Computed values

Within PBEsol, Mn substituting for Ti (site 2 of 2) in Ti2AgAl3 (P3m1) (1 in 8) is found to have a ΔE$_{sub}$ of 0.44 eV. Cd$_{9}$Se$_{8}$Sn (R3m) (distant pair) was studied in PBEsol (remark: doubtful: the moment doesn't fit the electron count, so bands are partly filled on this k-mesh), where its net spin magnetic moment per cell equals 0.987 Bohr magnetons and its maximum site-projected spin moment equals 0.115 Bohr magnetons.